First-principles data

Crystal  Space group  Case  Functional  Remark  Result
V_O defect in amorphous In-Zn oxide, In/Zn = 1/2  -  mean over samples  HSE06 + transition-state theory with r2SCAN prefactors  a learned potential made the glass; not checked against measurements  base-10 logarithm of the defect diffusivity in cm²/s at 100 °C in the +2 charge state -17.5; base-10 logarithm of the defect diffusivity in cm²/s at 200 °C in the +2 charge state -14.0; base-10 logarithm of the defect diffusivity in cm²/s at 300 °C in the +2 charge state -11.8; base-10 logarithm of the defect diffusivity in cm²/s at 400 °C in the +2 charge state -10.3
amorphous phase of In-Ga-Zn-O with 1:2:1 cation stoichiometry  -  O atom (bonded to 3 In and 1 Zn; 2.90 Å from the defect) at an O vacancy holding one H (charge +1; as H on metal; the missing O was bonded to 3 In and 1 Ga; nearest metals In at 1.9 Å, In at 2.5 Å, In at 2.6 Å, Ga at 2.7 Å and Zn at 3.0 Å)  r2SCAN  not checked against measurements; a learned potential made the glass; includes a lasting rearrangement of the glass; without the cell's charged background, about 0.2 eV higher per unit of positive charge; with the core hole its sign may differ  O 1s XPS binding energy shift (initial-state approximation) referenced to the mean of all O sites in the defect-free film 0.08 eV; defect-induced initial-state shift in the O 1s binding energy of the same atom -0.18 eV
amorphous InGaZnO4 of low density (5.53 g/cm³)  -  In atom (bonded to 6 O at 2.11 to 2.34 Å), defect-free, quenched sample 8  r2SCAN  such values missed their lab check, which had only other elements; a learned potential made the glass; the sign means little, as η is near 1  indium-115 quadrupolar coupling C_Q -204 MHz; quadrupole asymmetry parameter η 0.94
clean (0001) facet of Ru  -  HfI4 adsorbed on a full inhibitor layer of butanal (bound by butanal → C4H7O* + ½ H2; 3.8 per nm²), 1.57 nm² cell, gas at 10 Pa  transition-state theory on optB88-vdW//r2SCAN+rVV10  not checked against measurements; it binds more strongly between the inhibitors; with estimated vibrations  log10 of the equilibrium site occupancy (fraction of sites) by the intact molecule at 250 °C, neglecting reactions -7.7
cleavage of the SiBr$_3$–F bond in gas-phase SiFBr$_3$  -  -  r2SCAN-D4//ωB97X-D3(BJ)  not checked against measurements  energy required to break the bond at T = 0 K 6.22 eV
elementary step MoF$_5$* + * → MoF$_4$* + F* on Mo$_5$Si$_3$(110) with Si termination  -  -  RPBE//rev-vdW-DF2  it probably has a faster way to split; the top lies below the separated reactants or products  energy barrier for the surface reaction from the adsorbed initial state -0.01 eV; saddle-point energy with respect to the gaseous reactant -1.19 eV
NHN on the (111) surface of nickel  -  -  rev-vdW-DF2  -  nearest surface Ni distance from adsorbate N 1.85 angstrom; r(N–N) within the adsorbate 1.25 angstrom; adsorbate N–H bond length 1.04 angstrom
zinc blende Al0.75Sc0.25N with Lu on 12.5% of the cation sites  -  stress-free, one quasi-random Al30Sc12Lu6N48 cell  r2SCAN  not checked against measurements  a-axis length 4.586 angstrom
GeH$_4$ adsorbed on TiN(111) with a full monolayer of O at the next N lattice sites and 1/3 ML H bonded to the O  -  coverage 1.08 per nm², intact  r2SCAN+rVV10  not checked against measurements; an idealized termination  adsorption energy, negative when adsorption is favourable -0.29 eV
gaseous GaH2(OH)  -  name: dihydrido(hydroxo)gallium  binary-encounter-Bethe (BEB) theory on Hartree-Fock orbitals with an ωB97M-V threshold  not checked against measurements  total electron-impact ionization cross section at 100 eV 5.37 Å²; total electron-impact ionization cross section at 200 eV 4.55 Å²; total electron-impact ionization cross section at 500 eV 2.93 Å²; total electron-impact ionization cross section at 1000 eV 1.88 Å²
clean (111) facet of Cu  -  full inhibitor layer of butanoic acid (bound by nPrCOOH → C4H7O2* + ½ H2), 1.48 nm² cell, 6.1 molecules per nm²  r2SCAN+rVV10  -  largest gap diameter with the least tightly bound molecule missing 2.0 angstrom; van der Waals surface coverage 1; widest opening diameter 0.2 angstrom; average height of each molecule's highest atom above the surface 6.7 angstrom
gas-phase reaction BH2I → BHI + H  -  -  a collision-limit estimate on PBE0-D3(BJ)  not checked against measurements  upper limit of log10 k∞ (k∞ in s⁻¹) at 200 °C -29.0; upper limit of log10 k∞ (k∞ in s⁻¹) at 300 °C -21.0; upper limit of log10 k∞ (k∞ in s⁻¹) at 400 °C -15.3
the reaction N(CH3)2* → CH3NCH2* + H* on Si-terminated C49-TiSi2(021) (axes a < c < b)  -  -  optB88-vdW//rev-vdW-DF2  not checked against measurements  energy of reaction with all species adsorbed separately 0.37 eV
V_O in amorphous In-Ga-Zn-O (In:Ga:Zn = 2:1:1 at. ratio)  -  mean over sites  HSE06 (relaxed in HSE06)  a learned potential made the glass; not checked against measurements  E$_m$,min for one vacancy hop, q = +2 0.63 eV
(010) YF$_3$ surface  -  reaction YH3* → Y vacancy + YH3(g) at a top Y atom (originally bonded to 8 F), 1.66 nm² cell  rev-vdW-DF2//r2SCAN+rVV10  not checked against measurements  desorption energy of the volatile etch product 6.04 eV
clean (110) facet of Mo  -  MoCl5 adsorbed on a full inhibitor layer of pentanenitrile (bound by BuCN → C5H8N* + ½ H2; 2.6 per nm²), 1.54 nm² cell  r2SCAN+rVV10  not checked against measurements  molecular adsorption energy, E(surface + molecule) − E(surface) − E(molecule) -2.44 eV
self-trapped hole center in the peroxide configuration (q = +2) in amorphous In-Ga-Zn oxide (2:3:1 cation ratio)  -  on atoms within a few Å of an O site at the top of the valence band, originally bonded to Ga at 1.86 Å, Zn at 1.88 Å, In at 2.06 Å, Fermi level at the conduction band minimum, against the perfect film  HSE06 (relaxed in HSE06)  a learned potential made the glass; not checked against measurements, and a related check on crystals missed; one site in one model; includes a lasting rearrangement of the glass  formation energy in charge state +2 3.86 eV
reaction Rh(acac)(CO)2* → Rh(CO)2* + acac* on Rh(111) precovered with 5.7 NH per nm²  -  1.57 nm² cell, acac: acetylacetonate  harmonic transition-state theory on rev-vdW-DF2  this method missed its lab check on clean surfaces' barriers; DFT didn't follow the whole path; may be too fast, as any rise to the separated fragments isn't counted  log10 k$_f$(200 °C) in s⁻¹ -5.0; log10 k$_f$(300 °C) in s⁻¹ -1.8; log10 k$_f$(400 °C) in s⁻¹ 0.4; log10 of the unblocked reaction probability per gas-surface encounter at 300 °C (no blocking by the layer) -0.2
clean strained-Si (001) surface (2×1, +3.0% in-plane strain)  -  reaction PH3(g) → PH2* + H* (dissociative adsorption) at the two atoms of one dimer (bare Si and bare Si), 2.51 nm² cell  r2SCAN+rVV10  this method missed its lab check on barriers  activation energy from the adsorbed state 0.65 eV; transition state energy with respect to the isolated reactants -0.64 eV; barrier for the reverse reaction 1.81 eV
SOCl$_2$ on amorphous HfO$_2$ with 6.7 OH/nm²  -  coverage 0.84 per nm², reacted: split into SO2Cl (with O from the surface, on Hf) and Cl (on Hf), 1 S-Cl bond opened  rev-vdW-DF2//r2SCAN+rVV10  not checked against measurements; one small patch, and a learned potential made the glass; other products may be lower  energy change on reactive adsorption of the gas-phase molecule (negative if exothermic) -1.59 eV
β-silicon nitride  P6$_3$/m  Pt$_{i}$, net spin 1 μB at charge -1 and 0 μB at charge -2  HISS  one charge is never the lowest (negative U); such values missed their lab check  photoluminescence linewidth at 0 K for recombination of a conduction-band electron with the defect in charge state -1 0.61 eV; full width at half maximum of the emission band at 0 K for hole capture at charge -2 0.60 eV
KHgAs  P63/mmc  r2SCAN structure  HSE06 + Boltzmann transport with a constant mean free path  not checked against measurements; without dispersion, so weakly bound layers or chains may lie too far apart; its Fermi surface is small, so slight doping could change this greatly; it has a gap, or nearly one, in some functional, so may be no metal  transverse orbital magnetoresistance Δρ/ρ at Bλ = 100 T nm (averaged over three axes) 9.4 %; transverse orbital magnetoresistance Δρ/ρ at Bλ = 1000 T nm (averaged over three axes) 380 %; longitudinal orbital magnetoresistance Δρ/ρ at Bℓ = 100 T nm, averaged over three axes 1.3 %; longitudinal orbital magnetoresistance Δρ/ρ at Bℓ = 1000 T nm, averaged over three axes 7.8 %
the gas-phase reaction B(OMe)3 + H2S → B(OMe)2(SH) + MeOH  -  -  transition-state theory on ωB97M-V//PBE0-D3(BJ)  not checked against measurements; the barrier from the reactants' complex may be much higher  log10 of the rate per molecule in s⁻¹ at a co-reactant partial pressure of 100 Pa and 200 °C -10.9; log10 of the rate per molecule in s⁻¹ at a co-reactant partial pressure of 100 Pa and 300 °C -8.5; log10 of the rate per molecule in s⁻¹ at a co-reactant partial pressure of 100 Pa and 400 °C -6.8
sublimation 1/2 Sn2(NEt2)2(Me)4Cl2(s) → SnC6ClH16N(g)  -  molecular crystal, space group C2/c, 4 formula units per primitive cell  rev-vdW-DF2  this method missed its lab check on differences between like compounds; this functional's sublimation energies depend on the pseudopotentials  sublimation energy excluding zero-point and thermal contributions 108.9 kJ/mol; sublimation enthalpy at 298 K from the static energy with a −2RT correction 104.0 kJ/mol